Computed values

Li2SrPbN2 [Fmmm] was studied in vdW-DF-C09 (remark: doubtful: the cell and its end members may not have kept one structure), where its excess enthalpy over a mechanical mixture of P42/mmc LiSrN and P42/mmc LiPbN equals -20.71 meV atom⁻¹.